r2SCAN meta-GGA gives Ti on Hf's site next to a vacancy of Hf in monoclinic HfO2 (space group P21/c) (remark: the host may rearrange around Ti_Hf–v_Hf(-1); Ti_Hf–v_Hf can rearrange into a lower defect; the host may rearrange around v_Hf(-1)) a pair binding energy (positive if bound) for Ti_Hf^× + V_Hf′ ⇌ (Ti_Hf–V_Hf)′ of 0.42 eV.

HSE06 hybrid DFT gives the (Sr_Hf + Mg_Hf) complex in ordered Hf0.5Zr0.5O2 (space group #7) (ordered alloy) a pair binding energy (positive if bound) for Mg_Hf′′ + Sr_Hf′′ ⇌ (Mg_Hf–Sr_Hf)′′′′ of -0.46 eV.